Computed values

Q: What does RPBE + dilute-defect thermodynamics give for a native scandium interstitial (Sc_i) in ScSi [Cmcm, orthorhombic] (remark: not checked against measurements)?
A: The low-temperature effective formation energy at exact stoichiometry is 5.60 eV.

Task: estimate the r2SCAN + dilute-defect thermodynamics result for a silicon-site vacancy (V_Si) in CoSi2 [Fm-3m, cubic] (remark: not checked against measurements).
Answer: low-temperature effective formation energy at exact stoichiometry 2.32 eV

Q: What does PBEsol + dilute-defect thermodynamics give for an aluminum-site vacancy (V_Al) in Mo3Al [Pm-3n, cubic] (remark: not checked against measurements)?
A: The low-temperature effective formation energy at exact stoichiometry is 3.18 eV.

Task: estimate the RPBE + dilute-defect thermodynamics result for a rhodium-site vacancy (V_Rh) in Rh2Si [Pnma, orthorhombic] (4c rhodium site, first neighbor a silicon atom 2.39 Å away) (remark: not checked against measurements).
Answer: low-temperature effective formation energy at exact stoichiometry 1.37 eV

Task: estimate the r2SCAN + dilute-defect thermodynamics result for an aluminum-on-scandium antisite defect (Al_Sc) in Al3Sc [Pm-3m, cubic] (remark: not checked against measurements).
Answer: low-temperature effective formation energy at exact stoichiometry 1.82 eV

Q: What does r2SCAN + dilute-defect thermodynamics give for Ti vacancy in Al3Ti [I4/mmm] (D022 structure) (remark: not checked against measurements)?
A: The low-temperature effective formation energy at exact stoichiometry is 1.45 eV.

Task: estimate the RPBE + dilute-defect thermodynamics result for a native aluminum interstitial (Al_i) in OsAl [Pm-3m, cubic] (remark: not checked against measurements; a host atom left its site as it relaxed; may not be converged with the cell's size).
Answer: low-temperature effective formation energy at exact stoichiometry 5.80 eV

Task: estimate the RPBE + dilute-defect thermodynamics result for a native palladium interstitial (Pd_i) in PdSi [Pnma, orthorhombic] (remark: not checked against measurements).
Answer: low-temperature effective formation energy at exact stoichiometry 1.99 eV

Q: What does PBEsol + dilute-defect thermodynamics give for a rhenium-site vacancy (V_Re) in Al6Re [Cmcm, orthorhombic] (remark: not checked against measurements)?
A: The low-temperature effective formation energy at exact stoichiometry is 1.23 eV.

Task: estimate the PBEsol + dilute-defect thermodynamics result for Al vacancy in CuAl [C2/m] (the 4i Al site whose nearest neighbor is Cu at 2.50 Å, cell with β = 125°) (remark: not checked against measurements).
Answer: low-temperature effective formation energy at exact stoichiometry 1.72 eV

Task: estimate the RPBE + dilute-defect thermodynamics result for a native aluminum interstitial (Al_i) in Ni2Al3 [P-3m1, trigonal] (remark: not checked against measurements).
Answer: low-temperature effective formation energy at exact stoichiometry 0.67 eV

Task: estimate the PBEsol + dilute-defect thermodynamics result for a native aluminum interstitial (Al_i) in Os2Al3 [I4/mmm, tetragonal] (remark: not checked against measurements; a host atom left its site as it relaxed).
Answer: low-temperature effective formation energy at exact stoichiometry 5.26 eV

Q: What does PBEsol + dilute-defect thermodynamics give for a native ruthenium interstitial (Ru_i) in Ru2Si [Pnma, orthorhombic] (with one Si atom displaced off-site) (remark: not checked against measurements; may depend on the cell's size)?
A: The low-temperature effective formation energy at exact stoichiometry is 3.75 eV.

Q: What does PBEsol + dilute-defect thermodynamics give for silicon displaced off-center from the tantalum lattice site in TaSi2 [P6_222, hexagonal] (remark: not checked against measurements)?
A: The low-temperature effective formation energy at exact stoichiometry is 3.22 eV.

Q: What does PBEsol + dilute-defect thermodynamics give for a silicon-on-vanadium antisite defect (Si_V) in VSi2 [P6_222, hexagonal] (remark: not checked against measurements)?
A: The low-temperature effective formation energy at exact stoichiometry is 3.25 eV.

Task: estimate the RPBE + dilute-defect thermodynamics result for a molybdenum-site vacancy (V_Mo) in Mo5Si3 [I4/mcm, tetragonal] (Mo 4b site) (remark: not checked against measurements).
Answer: low-temperature effective formation energy at exact stoichiometry 1.02 eV